First-principles data

According to r2SCAN meta-GGA, Zr on Al's site next to interstitial N in wurtzite AlN [P63mc] has a metastable transition level above valence band (0/-1) of 4.62 eV and a metastable transition level above valence band (-1/-2) of 2.87 eV.
According to r2SCAN+U, a (10-11)-oriented surface of double perovskite FeCoLa2O6 [R-3, rhombohedral] (terminated by half a plane of LaO, with O and Co beneath, from the bulk band edges) has an electron affinity of 3.13 eV.